Simulation summary

## Ru3As7P5 (P1), +2% uniaxial strain along [010]
DFT (r2SCAN) results
longest distance from P to its first shell of neighbours: 2.446 Å
mean transverse strain: -0.487 %

## InGaAl₃P₅ (#44), +0.5% (001) biaxial strain
DFT (r2SCAN) results
longest distance from P to its first shell of neighbours: 2.525 Å
strain normal to the (001) plane: -0.493 %

## B4PAsSb2 (Pmm2), at 4 GPa
hybrid DFT (HSE06) results
longest distance from P to its first shell of neighbours: 2.028 Å
change in volume: -2.858 %

## AlB₅P₅As (#6), +1% uniaxial strain parallel to [010]
DFT (r2SCAN) results
longest distance from P to its first shell of neighbours: 2.265 Å
mean transverse strain: -0.126 %